Calculated properties

Crystal	Space group	Theory	Remark	Electronic DOS in a window of about ±0.2 eV centered on the Fermi energy [states/eV per atom]	Degree of spin polarisation around EF [%]	Highest spin magnetic moment among all atomic sites [μB]
RhMn3Ag2	Amm2	BEEF-vdW	not the ground state	0.605	-35.76	3.876
D019 MoCo3	P63/mmc	PBEsol	-	0.834	0.35	0.315